{"compound": "triclinic C2H18MgN2O12S2", "space_group": "P-1", "method": "r2SCAN+rVV10", "distance to the next valence band [eV]": 0.02}
{"compound": "KLi2AcSb2", "space_group": "P-3m1", "method": "r2SCAN+rVV10", "distance to the next valence band [eV]": 0.00}
{"compound": "tetragonal RbK2ZnH5", "space_group": "I4/mcm", "method": "r2SCAN", "distance to the next valence band [eV]": 0.63}
{"compound": "Ba3SnP4", "space_group": "Pnma", "method": "r2SCAN+rVV10", "distance to the next valence band [eV]": 0.00}
{"compound": "orthorhombic Fe2Si3", "space_group": "Pbcn", "method": "r2SCAN", "distance to the next valence band [eV]": 0.25}
{"compound": "Sc2(SeO3)(SeO4)(TeO3)", "space_group": "P21/c", "method": "r2SCAN", "distance to the next valence band [eV]": 0.00}
{"compound": "Li4SmTb3Se8", "space_group": "R-3m", "method": "r2SCAN", "distance to the next valence band [eV]": 0.06}
{"compound": "orthorhombic RbAlSe2", "space_group": "Fddd", "method": "r2SCAN+rVV10", "distance to the next valence band [eV]": 0.00}